DFT results

With GW (G0W0 from r²SCAN), we obtain for orthorhombic MgPb2SnSe4 (Cmmm) a calculated band-gap energy of 0.9 eV.
Calculations on the (110) surface of AuBi (Fm-3m) (18.6 Å film) with WC yield a calculated band-gap energy of 0.0 eV.